{"compound": "orthorhombic magnesium silicon nitride", "method": "DFT-r2SCAN", "magnetic moment [μB per atom]": 0.00}
{"compound": "MgB2N2", "space_group": "R-3m", "method": "DFT-r2SCAN", "calculated least direct gap [eV]": 4.81}